Simulation summary

c-BAs, Co(i) center, +1 charge state with 2 unpaired e⁻, excluding scattering by free carriers | r²SCAN + T-matrix and Boltzmann transport (remark: this method missed its lab check on dopants that give free carriers; leaves out scattering by the defect's spin or reorientation) | concentration of defects at which the phonon thermal conductivity at 300 K falls by 10%: 4.1e+17 cm⁻³ | concentration of defects at which the phonon thermal conductivity at 300 K falls by 50%: 4.5e+18 cm⁻³
beta-Si3N4 (P63/m), interstitial Au, charge +1, no free-carrier scattering, averaged over directions | PBEsol (partly with r²SCAN force constants) + T-matrix and Boltzmann transport (remark: the same calculation in r2SCAN missed its lab check on dopants that give free carriers; the defect's scattering is probably a little low; this method makes the pure crystal's conductivity far too high; a defect's relative effect may be much too large) | concentration of defects at which the phonon thermal conductivity at 300 K falls by 10%: 6.5e+18 cm⁻³ | concentration of defects at which the phonon thermal conductivity at 300 K falls by 50%: 1.7e+20 cm⁻³
wurtzite AlN (P6_3mc), Ag(Al) center, q = +1, S = 3/2, without phonon–carrier scattering, orientational average | HSE06 (partly with r²SCAN force constants) + T-matrix and Boltzmann transport (remark: the same calculation in r2SCAN missed its lab check on dopants that give free carriers; the defect's scattering is probably a little low; leaves out scattering by the defect's spin or reorientation; from a small supercell, whose images affect the defect strongly) | concentration of defects at which the phonon thermal conductivity at 300 K falls by 10%: 2.2e+18 cm⁻³ | concentration of defects at which the phonon thermal conductivity at 300 K falls by 50%: 4.4e+19 cm⁻³
wurtzite GaN (P63mc), Ce on Ga's site, charge +1, no free-carrier scattering, averaged over directions | r²SCAN + T-matrix and Boltzmann transport (remark: this method missed its lab check on dopants that give free carriers; the defect's scattering is probably a little low) | concentration of defects at which the phonon thermal conductivity at 300 K falls by 10%: 2e+18 cm⁻³ | concentration of defects at which the phonon thermal conductivity at 300 K falls by 50%: 4.8e+19 cm⁻³
rhombohedral ZnInGaO4 (R3m), oxygen monovacancy (V_O), direction-averaged, neutral defects on Ga1Zn3-coordinated oxygen sites of the ordered structure | PBEsol (partly with r²SCAN force constants) + T-matrix and Boltzmann transport (remark: the same calculation in r2SCAN missed its lab check; the real, disordered material conducts heat much less well; a lower structure may have been missed; this charge state may not be the stable one) | concentration of defects at which the phonon thermal conductivity at 300 K falls by 10%: 2.4e+19 cm⁻³ | concentration of defects at which the phonon thermal conductivity at 300 K falls by 50%: 6.8e+20 cm⁻³
zinc-blende GaSb, Ta(Ga) center, charge q = 0, 2S = 2 | PBEsol (partly with r²SCAN force constants) + T-matrix and Boltzmann transport (remark: the same calculation in r2SCAN missed its lab check; leaves out scattering by the defect's spin or reorientation; the host's gap nearly or wholly closes in this functional; sensitive to a small gap between the defect's levels) | concentration of defects at which the phonon thermal conductivity at 300 K falls by 10%: 3.9e+18 cm⁻³ | concentration of defects at which the phonon thermal conductivity at 300 K falls by 50%: 8.3e+19 cm⁻³
m-ZrO2, oxygen monovacancy (V_O), 3-fold O site, neutral charge state, orientationally averaged | r²SCAN + T-matrix and Boltzmann transport (remark: this method missed its lab check; the change in the bonds probably reaches beyond the atoms calculated; the host's anharmonic force constants fit less well than usual; a lower structure may have been missed; this charge state may not be the stable one) | concentration of defects at which the phonon thermal conductivity at 300 K falls by 10%: 9.3e+19 cm⁻³